First-principles data

Si(100)-(2×1), with one H on each dimer atom, etch step (*O)2(*SiH)SiF + HF(g) → (*O)(*SiH)SiF2 + *OH (HF breaking the Si-O back bond; O inserted in two of its back bonds), 1.18 nm² cell
functional: HSE06-D3(BJ)//r2SCAN+rVV10
remark: r2SCAN+rVV10 missed its lab check on barriers
barrier height ΔE‡ above the adsorbed pre-reaction complex: 0.99 eV
TS energy relative to isolated reactants: 0.64 eV
E$_a$ (reverse): 1.06 eV

α-cristobalite SiO$_2$(101) slab with 4.9 single Si–OH groups per square nanometer of surface, reaction O-H* + NbF5 → O-NbF4* + HF (first ligand exchange), 1.63 nm² cell
functional: HSE06-D3(BJ)//r2SCAN+rVV10 with a CCSD(T) cluster correction
remark: r2SCAN+rVV10 missed its lab check on barriers
intrinsic activation energy (adsorbed state to transition state): 0.70 eV
TS energy relative to isolated reactants: -0.61 eV
ΔE‡_rev (adsorbed products → TS): 0.56 eV
overall activation energy (maximum energy increase from any state to any later state, including desorption): 1.04 eV